Fe dissolved in cubic ruthenium aluminide (Pm3̄m) (rich limits set by the pure elements or spontaneous vacancies, ignoring other compounds) was studied in optB86b-vdW on r²SCAN geometries (remark: the same calculation in r2SCAN missed its lab check; this route is in doubt), where its equilibrium activation energy of diffusion by Ru vacancies, from its most stable site (Ru-rich) equals 4.39 eV, its equilibrium activation energy of diffusion by Al vacancies, from its most stable site (Ru-rich) equals 6.24 eV, its equilibrium activation energy of diffusion by Ru vacancies, from its most stable site (Al-rich) equals 2.64 eV and its equilibrium activation energy of diffusion by Al vacancies, from its most stable site (Al-rich) equals 9.51 eV.